DFT results

Within LAK on r²SCAN geometries, an H atom (neighbours Ga at 1.64 Å (which has 4 O), Zn at 1.73 Å (4 O); nearest O at 2.48 and 2.54 Å) at an O vacancy with one H 2.9 Å away (charge 0; as H on metal; the missing O was bonded to 1 Ga and 3 Zn; the metals nearest to the vacant site are Zn at 1.7 Å, Zn at 1.9 Å, Ga at 3.4 Å, Zn at 3.4 Å and Ga at 3.6 Å) in a-GaZnO (Ga:Zn = 1:2) (remark: not checked against measurements; a learned potential made the glass; this form is never the stable one in HSE06) is found to have an isotropic ¹H hyperfine coupling of 12.5 MHz, a principal ¹H hyperfine value (smallest in size) of 10.7 MHz, a principal ¹H hyperfine value (middle in size) of 11.0 MHz and a principal ¹H hyperfine value (largest in size) of 15.7 MHz.
An H that isn't a hydroxyl's at an O vacancy holding one H (charge 0; with one electron trapped on metals) in non-crystalline In–Ga–Zn oxide with [In]:[Ga]:[Zn] = 1:4:1 was studied in r2SCAN (remark: not checked against measurements; a learned potential made the glass; such forms are almost never the stable ones; most sites may ionize in a larger cell; some sites aren't minima in HSE06; some sites have a separate and much higher structure than the next lower charge's), where its isotropic ¹H hyperfine coupling (mean over the 3 sites where it's bonded to 1 In and 1 Ga) equals 55 MHz.
An H atom (neighbours Ga at 1.59 Å (which has 3 O), Zn at 1.78 Å (3 O); nearest O at 2.15 and 2.53 Å) at an O vacancy with one H 3.4 Å away (charge 0; as H on metal; the missing O was bonded to 1 In, 2 Ga and 1 Zn; the metals nearest to the vacant site are In at 1.8 Å, Zn at 2.0 Å, Ga at 2.5 Å, Ga at 3.2 Å and Ga at 3.3 Å) in non-crystalline In–Ga–Zn oxide with [In]:[Ga]:[Zn] = 1:2:1 was studied in r2SCAN (remark: not checked against measurements; a learned potential made the glass; this form is never the stable one in HSE06), where its isotropic ¹H hyperfine coupling equals -5.1 MHz, its principal ¹H hyperfine value (smallest in size) equals -2.5 MHz, its principal ¹H hyperfine value (middle in size) equals -6.1 MHz and its principal ¹H hyperfine value (largest in size) equals -6.7 MHz.
Within HSE06 on r²SCAN geometries, an H atom (neighbours Ga at 1.63 Å (which has 4 O), Zn at 1.74 Å (3 O); nearest O at 2.62 and 2.67 Å) at an O vacancy holding one H (charge 0; as H on metal; the missing O was bonded to 2 Ga and 1 Zn; nearest metals Ga at 1.6 Å, Zn at 1.8 Å, Ga at 3.0 Å, Zn at 3.3 Å and Ga at 3.4 Å) in a-GaZnO (Ga:Zn = 2:1) (remark: not checked against measurements; a learned potential made the glass; this form is never the stable one in HSE06) is found to have an isotropic ¹H hyperfine coupling of 1.4 MHz, a principal ¹H hyperfine value (smallest in size) of -0.1 MHz, a principal ¹H hyperfine value (middle in size) of 0.5 MHz and a principal ¹H hyperfine value (largest in size) of 3.8 MHz.